Crystal, Case, Functional, Remark, Result
the gas-phase reaction Mo(iPrCp)2H2 + NH3 → Mo(iPrCp)2H(NH2) + H2, -, r2SCAN-D4//PBE0-D3(BJ), not checked against measurements; the barrier from the reactants' complex may be much higher, "enthalpy of activation at 298 K (one step, relative to separated reactants) 239.0 kJ mol⁻¹"
"free-standing graphene sheet with a six-atom vacancy (one ring), O substituted at its 6 edge sites and one NH3 molecule on top", in its physisorption well, r2SCAN+rVV10, -, center-of-mass distance from the midplane of the sheet 1.91 Å; COM-to-defect-center distance projected onto the sheet plane 0.17 Å; angle between the line from the molecule's N to the mean of its H and the normal that points away from the sheet 132 degrees; Bader charge of the molecule 0.00 e; minimum distance between H of the molecule and O of the sheet 2.42 Å; longest N-H bond length in the molecule 1.017 Å